r²SCAN predicts that fcc aluminium has a formation energy from the elements of 0.0 eV atom⁻¹. r2SCAN+U gives the calcium vanadium oxide CaV₂O₄ [P2₁, no. 4] an incompressibility of 126 GPa.